H interstitial in low-density amorphous InGaZnO4 (5.53 g/cm³), charge: +1, geometry: hydroxyl, O–Ga: 1.87 Å, O–In: 2.22 Å, H to next O: 1.93 Å by r2SCAN (remark: a learned potential made the glass; this method's wavenumbers just missed their lab check) => O-H stretching frequency in the harmonic approximation 3448 cm^-1, r(O–H) 0.980 Å, net Bader charge of H 0.62 e